Calculated properties

Fe5CoRh2 (I4/mmm) by r²SCAN => D(E) averaged from about 0.4 eV below to about 0.4 eV above E_F 0.416 states/eV per atom, spin polarization ratio near the Fermi energy -42.87 %, largest atomic spin magnetic moment 3.120 μ_B